formula	symmetry	theory	result
RbNiI3	P63/mmc, No. 194	r²SCAN+U+rVV10	electron effective mass for density of states calculations 6.9 m_e; effective density of states in the conduction band at room temperature 4.5e+20 cm^-3; energy of the next same-spin conduction band above the lowest conduction band 0.00 eV; effective hole mass 0.99 m_e; effective hole mass for density of states calculations 0.92 m_e; effective density of states at the valence band edge at room temperature 2.2e+19 cm^-3
Cs2SrEuSb2	P-4m2, No. 115	r²SCAN+rVV10	electron effective mass for density of states calculations 0.47 m_e; effective density of states in the conduction band at room temperature 8e+18 cm^-3; energy of the next same-spin conduction band above the lowest conduction band 0.01 eV; valence-band separation Ev1 − Ev2 within the VBM spin channel 0.00 eV